Simulation summary

We ran PBEsol ΔSCF on r²SCAN+rVV10 geometries on an N atom (in NH2; bonded to 2 H, and to O of the surface; accepting an H bond from O) of reacted NH (turned into NH2 (with H from the slab, on O)) on a-SiO<sub>2</sub> with OH coverage of 4.1 nm⁻² (at a coverage of 0.69/nm²) (remark: not checked against measurements; one small patch, and a learned potential made the glass; the surface is metastable, as it has a lower form; other products may be lower) and found that its N 1s binding energy shift relative to N bonded to 3 H in gas-phase NH<sub>3</sub> is 1.49 eV.
When F⁻-assisted Si–Ge bond oxidation by H<sub>2</sub>O<sub>2</sub> in water for the SiH<sub>2</sub>(GeH<sub>3</sub>)-GeH<sub>3</sub> cluster model of SiGe (1 mol dm⁻³ preassociated etchant, 3 further water molecules treated explicitly, oxidation in more than one elementary step) is calculated with LC-ωPBE-D3(BJ)/SMD//B3LYP-D4 (remark: this method missed its lab check), the Gibbs energy change ΔG for forming the prereaction complex from the separated reactants at 25 °C is 20.5 kJ/mol, the Gibbs free energy difference ΔG at 25 °C of transition state 1 (Si-O formation accompanied by H transfer) with respect to the sum of the isolated reactants is 75.8 kJ/mol, the G(adduct intermediate) − G(separated reactants) at 25 °C is 76.6 kJ/mol, the TS2 free energy at 25 °C referenced to infinitely separated reactants (Ge-O bond making, Si-Ge and O-O bond breaking, H transfer) is 129.2 kJ/mol and the product-complex free energy at 25 °C, referenced to the free reactants is -399.0 kJ/mol.
We ran r2SCAN on TaRuSi [Ima2] (r2SCAN structure, axes c < a < b) and found that its ⟨v<sub>F</sub>⟩ is 2.15 ×10⁵ m/s.
We ran DD-PBE0 + transition-state theory with r²SCAN prefactors on an O vacancy with two H inside, in amorphous GaZnO (cation ratio Ga:Zn = 2:1) (mean value over the sites) (remark: a learned potential made the glass; not checked against measurements) and found that its log₁₀ Γ (Γ in s⁻¹), minimum-barrier H hop between metal sites, charge 0, T = 100 °C is 1.8, its log₁₀ Γ (Γ in s⁻¹), minimum-barrier H hop between metal sites, charge 0, T = 250 °C is 5.1 and its log₁₀ Γ (Γ in s⁻¹), minimum-barrier H hop between metal sites, charge 0, T = 400 °C is 6.9.
We ran LDA on r²SCAN+rVV10 geometries on the 6-cation-layer brookite TiO<sub>2</sub>(100) slab in vacuum (planes indexed using lattice constants 9.2, 5.4, 5.1 Å, after adsorption of 3 HF on each face of the 28 Å² cell) (remark: not checked against measurements; some molecules are loosely bound and turn easily; sensitive to the arrangement of H) and found that its magnitude of the vacuum-level offset between the two faces is 0.01 eV.
When the gas-phase reaction CH3CH(CH3)NCH2 → CH3CHNCH2 + CH3 is calculated with r²SCAN+rVV10//PBE0-D3(BJ) (remark: not checked against measurements), the ΔH_298K of reaction is 270.0 kJ/mol.
When a free-standing 1.58 nm diameter [100] nanowire of AlPt [P2<sub>1</sub>3] (longitudinal transport at 300 K, one 66-atom Al<sub>33</sub>Pt<sub>33</sub> unit per period) is calculated with PBEsol + non-self-consistent spin-orbit coupling on rescaled r²SCAN geometries (remark: not checked against measurements; the k-mesh may miscount a channel), the ballistic electrical conductance for a chemical potential shift of -0.2 eV is 4.27 G₀, the ballistic electrical conductance for a chemical potential shift of -0.1 eV is 4.05 G₀, the ballistic electrical conductance for a chemical potential shift of +0.1 eV is 3.36 G₀ and the ballistic electrical conductance for a chemical potential shift of +0.2 eV is 4.42 G₀.
When a C atom (in C3H9Si; bonded to 3 H and Si; one of 3 alike) of the adsorbed product of the step Si-H* + SiMe3(NMe2) → Si-SiMe3* + HNMe2 on hydrogen-terminated silicon (110) with one hydrogen atom on each outermost silicon atom (at a coverage of 0.80/nm²) is calculated with r²SCAN ΔSCF on r²SCAN+rVV10 geometries (remark: its lab check passed, but had no case like this; the product may have lower forms), the BE(C 1s) relative to E<sub>vac</sub> of the surface prior to adsorption (single-line experimental calibration) is 288.70 eV.
We ran r²SCAN with spin–orbit coupling on Rh<sub>3</sub>Sn<sub>5</sub>Y<sub>2</sub> [Cmc2<sub>1</sub>] (r²SCAN geometry, a < c < b setting) and found that its specific Sharvin conductance, (001) plane is 0.208 ×10¹⁵ S/m², its specific Sharvin conductance, (100) plane is 0.519 ×10¹⁵ S/m², its specific Sharvin conductance, (010) plane is 0.125 ×10¹⁵ S/m², its specific Sharvin conductance, (110) plane is 0.513 ×10¹⁵ S/m², its specific Sharvin conductance, (101) plane is 0.468 ×10¹⁵ S/m² and its specific Sharvin conductance, (011) plane is 0.205 ×10¹⁵ S/m².
When the band of the antisymmetric Si-H stretch of SiH3 bonded to Ge (4 modes per cell) at the reacting site after the step Si2H6(g) → SiH3* + SiH3* (at the two atoms of one dimer (bare Ge and bare Ge)) on Ge(001)-(2×1) surface terminated with hydrogen except at the reaction site (cell area 2.6 nm²) is calculated with r²SCAN+rVV10 (remark: the product may have lower forms), the intensity-weighted band center in the harmonic approximation is 2213 cm^-1, the fundamental frequency in the Morse oscillator model is 2135 cm^-1 and the harmonic frequency ω of the deuterated analog (D for H) is 1599 cm^-1.
We ran PBEsol + transition-state theory with r²SCAN vibrations on Y vacancy in Al2Y [Fd-3m] (remark: the same calculation in r2SCAN missed its lab check on diffusion in compounds) and found that its log10 of the defect diffusion coefficient in cm²/s at 300 °C is -8.3.
When tetrakis(dimethylamido)hafnium adsorbed on a full inhibitor layer of (dimethylamino)trimethylsilane (bound by SiMe3(NMe2) + H* → SiC3H9* + C2H7N; 2.5 per nm²) on amorphous HfO2 with 6.7 OH per nm² (1.19 nm² cell, gas at 10 Pa) is calculated with transition-state theory on optB88-vdW//r²SCAN+rVV10 (remark: not checked against measurements; one patch of a glass that a learned potential made; with estimated vibrations), the log10(θ) at adsorption-desorption equilibrium for the intact molecule, 250 °C, reactions ignored is -4.4.
When the reaction CF3COOH → O2CCF3* + H* on amorphous Al<sub>2</sub>O<sub>3</sub> with 7.2×10¹⁴ OH/cm² (1.11 nm² supercell) is calculated with r²SCAN+rVV10 (remark: one patch of a glass that a learned potential made; other bonds change too; the product is barely a minimum; the slab has a lower form), the H–O bond length of the newly formed bond in the product is 1.07 Å and the O–Al bond length of the newly formed bond in the product is 1.89 Å.
When the gas-phase reaction AsCl2Br → AsCl2 + Br is calculated with a collision-limit estimate on ωB97M(2)//PBE0-D3(BJ) (remark: not checked against measurements), the log10 of an upper bound on the high-pressure rate constant in s⁻¹ at 200 °C is -11.2, the log10 of an upper bound on the high-pressure rate constant in s⁻¹ at 300 °C is -6.4 and the log10 of an upper bound on the high-pressure rate constant in s⁻¹ at 400 °C is -3.1.
When AgLi<sub>2</sub>Sn [Fm-3m] (r²SCAN geometry) is calculated with r²SCAN + Boltzmann transport with a constant mean free path (remark: this method missed its lab check; the lattice has imaginary phonons at 295 K in one or more functionals), the ordinary low-field Hall coefficient R<sub>H</sub> at 295 K (negative for electrons) is 0.691 ×10⁻¹⁰ m³/C.
When vacancy-compensated Fe-doped Pca2₁ Hf<sub>0.5</sub>Zr<sub>0.5</sub>O<sub>2</sub>, Fe on 12.5% of cation sites and vacancies on 3.12% of O sites (fully relaxed, single Hf<sub>14</sub>Zr<sub>14</sub>Fe<sub>4</sub>O<sub>62</sub> SQS) is calculated with r²SCAN+rVV10 (remark: not checked against measurements), the calculated bandgap (counting any defect levels) is 1.7 eV.
When a pair of neutral In and Tl atoms in vacuum (spin-polarized (unrestricted), lowest state found) is calculated with scalar-relativistic LDA (remark: unlike r2SCAN's), the excess of α over β electrons at an interatomic distance of 0.4 Å is 0.00.
We ran HISS + transition-state theory with r²SCAN prefactors on interstitial H in amorphous InGaZnO4 of low density (4.75 g/cm³) (168-atom sample no. 8) (remark: a learned potential made the glass; the activation energy is too high, to judge by measurements) and found that its log10 of the defect diffusion coefficient in cm²/s for charge state +1 at 100 °C is -27.3, its log10 of the defect diffusion coefficient in cm²/s for charge state +1 at 200 °C is -21.9, its log10 of the defect diffusion coefficient in cm²/s for charge state +1 at 300 °C is -18.5 and its log10 of the defect diffusion coefficient in cm²/s for charge state +1 at 400 °C is -16.0.
When a Zn atom (bonded to 4 O at 1.91 to 2.10 Å) in a-InGaZnO (In:Ga:Zn = 2:1:2) (defect-free, melt-quenched sample 3) is calculated with HSE06 on r²SCAN geometries (remark: such values missed their lab check; a learned potential made the glass), the ⁶⁷Zn NQCC (C_Q) is 25.3 MHz.
We ran r²SCAN+rVV10 on single Ru atom on free-standing monolayer 1H-WS<sub>2</sub> with one S of the top layer substituted by O (at the saddle point for penetration through the sheet) and found that its height relative to the layer mid-plane (negative below) is -0.22 Å, its Q<sub>B</sub>(Ru) is 0.21 e, its Hirshfeld magnetic moment of Ru is 0.00 Bohr magnetons, its net magnetic moment (spin) is 0 Bohr magnetons, its d<sub>min</sub>(Ru–S) is 2.25 Å and its d<sub>min</sub>(Ru–W) is 2.33 Å.
When a Ga atom (neighbours O at 1.85, 1.85 and 1.86 Å; H at 1.57 Å; nearest metal Ga at 3.06 Å; 1.57 Å from the defect) at an O vacancy holding one H (charge +1; as H on metal; the missing O was bonded to 4 Ga; nearest metals Ga at 1.8 Å, Ga at 2.1 Å, Ga at 2.2 Å, Ga at 2.3 Å and Ga at 3.4 Å) in am-Ga<sub>2</sub>O<sub>3</sub> is calculated with HSE06 ΔSCF on r²SCAN geometries (remark: not checked against measurements; a learned potential made the glass; without the cell's charged background, about 0.2 eV higher per unit of positive charge), the ΔBE(Ga 2p) relative to the Ga mean in the defect-free film is -0.01 eV.
When the gas-phase ion-pair formation e⁻ + BiCl3 → BiCl2⁺ + Cl⁻ + e⁻ is calculated with CCSD(T)//ωB97X-D3(BJ) (remark: not checked against measurements), the 0 K thermochemical threshold energy is 7.82 eV.
We ran HSE06 on r²SCAN geometries on a Zn atom (bonded to 5 O; 3.78 Å from the defect) at an O vacancy (charge +2; the missing O was bonded to 3 In and 2 Zn; nearest metals Zn at 2.2 Å, In at 2.4 Å, In at 2.4 Å, Zn at 2.4 Å and In at 2.6 Å) in amorphous indium-zinc oxide (1:2 In:Zn) (remark: such values missed their lab check; a learned potential made the glass) and found that its ⁶⁷Zn NQCC (C_Q) is -31.0 MHz.
When the gas-phase dissociative electron attachment e⁻ + SiCl2(NEtMe) → SiCl(NEtMe)⁻ + Cl is calculated with ωB97M-V//ωB97X-D3(BJ) (remark: not checked against measurements), the 0 K thermochemical threshold energy is 2.45 eV.